Computed values

PBE+D3(BJ) gives ordered VSSe₀.₅Te₀.₅ (P3m1, no. 156) a cell volume per atom of 19 Å³/atom.